First-principles data

crystal; space group; case; functional; remark; result
TaNbW2C2N2; Pmm2; SL with (m, n) = (1, 1); SCAN; -; density of states within about 0.4 eV of the Fermi level 0.121 states/eV per atom
Ta2CN; P-62m; SL with (m, n) = (2, 2); PBEsol; -; density of states within about 0.4 eV of the Fermi level 0.308 states/eV per atom
WAlN2 (tungsten aluminum nitride); P3m1; -; r2SCAN; -; density of states within about 0.4 eV of the Fermi level 0.554 states/eV per atom
NbRu2Al; P4/mmm; -; revPBE; doubtful: the average over energy may be far from the value at the Fermi level itself, and can even change the other way; density of states within about 0.4 eV of the Fermi level 0.333 states/eV per atom
BaSrNbTiO6; P4mm; SL with (m, n) = (1, 1); r2SCAN; -; density of states within about 0.4 eV of the Fermi level 0.199 states/eV per atom
LuAuSn; P63mc; -; optB88-vdW; -; density of states within about 0.4 eV of the Fermi level 0.173 states/eV per atom
BaCaZrNbO6; Cm; SL with (m, n) = (1, 1); LDA; doubtful; density of states within about 0.4 eV of the Fermi level 0.207 states/eV per atom
hexagonal close-packed lutetium; -; -; r2SCAN+rVV10; -; density of states within about 0.4 eV of the Fermi level 1.448 states/eV per atom
TiAlW4; Cmmm; 1 + 1 superlattice; PBEsol; -; density of states within about 0.4 eV of the Fermi level 0.674 states/eV per atom
FeCoNi; P3m1; -; PW91; -; "density of states within about 0.4 eV of the Fermi level 1.250 states/eV per atom; spin polarisation near the Fermi level -44.24 %; largest spin moment on one atom 2.347 μB"
TiSiGe2; P-4m2; 3 + 3 superlattice; r2SCAN; -; density of states within about 0.4 eV of the Fermi level 0.297 states/eV per atom
ZrNbN2; C2/m; -; AM05; -; density of states within about 0.4 eV of the Fermi level 0.353 states/eV per atom